At the DFT (r2SCAN) level, the (101) surface of AgTiO2F (I4/mcm) shows a valence band maximum below the vacuum level of 6.70 eV.
At the DFT (r2SCAN) level, the (110) face of cubic WZnO₄ (No. 215) shows a valence band maximum below the vacuum level of 8.70 eV.
According to DFT (r2SCAN), the (110) surface of SnSi2O6 (C2/c) has a valence band maximum below the vacuum level of 7.58 eV.
At the r2SCAN+rVV10 level, the (101̄1) face of rhombohedral Sn₃Rh₂S₃ (No. 148) shows a valence band maximum below the vacuum level of 4.73 eV.
At the DFT (r2SCAN) level, the (110) face of tetragonal Cd₂Cu₆Na₄As₄S₁₃ (No. 121) shows a valence band maximum below the vacuum level of 4.41 eV.
According to r2SCAN+U+rVV10, the (100) face of spinel-type MoLi₂O₄ has a valence band maximum below the vacuum level of 7.68 eV.
According to r2SCAN+rVV10, the (101̄0) face of hexagonal GaIn₃N₄ (No. 186) has a valence band maximum below the vacuum level of 5.42 eV.
According to r2SCAN+rVV10, the (001) face of tetragonal Cu₂LiSbS₄ (No. 121) has a valence band maximum below the vacuum level of 5.27 eV.